First-principles data

Task: estimate the r²SCAN+rVV10 result for the reaction Mo(CO)6 → Mo(CO)5* + CO* at a full inhibitor layer of butyl(dimethylamino)dimethylsilane (bound by SiMe2(nBu)(NMe2) → SiC8H20N* + ½ H2; 2.0 per nm²), less one molecule per cell, on bare Mo(110) (1.54 nm² cell).
Answer: shorter of the two reacting Mo-C distances at the TS 2.43 Å, longer reacting Mo-C distance at the transition state 2.86 Å and transition-state Mo–Mo distance between the reacting atoms 2.75 Å